Calculated properties

Formula & Space group & Method & Result \\
\hline
C$_8$H$_{10}$Br$_2$Cl$_4$N$_6$O$_2$Pd & P$\bar{1}$, No. 2 & r2SCAN+rVV10 & shortest H–Cl bond length 2.26 angstrom; shortest Pd–Cl bond length 2.31 angstrom \\
RbNaCeO$_3$ & P2$_1$/m, No. 11 & r2SCAN & shortest Ce–O bond length 2.13 angstrom; shortest Na–O bond length 2.31 angstrom; shortest Rb–O bond length 2.74 angstrom \\
SrCoI$_4$ & I4$_1$/amd, No. 141 & r2SCAN+U+rVV10 & shortest Co–I bond length 2.59 angstrom; shortest Sr–I bond length 3.33 angstrom \\
C$_{16}$H$_{12}$BClN$_2$ & P2$_1$, No. 4 & r2SCAN+rVV10 & shortest H–N bond length 1.01 angstrom; shortest C–H bond length 1.08 angstrom; nearest-neighbour spacing d(C–C) 1.38 angstrom; shortest C–N bond length 1.38 angstrom; shortest B–N bond length 1.42 angstrom; shortest C–Cl bond length 1.74 angstrom \\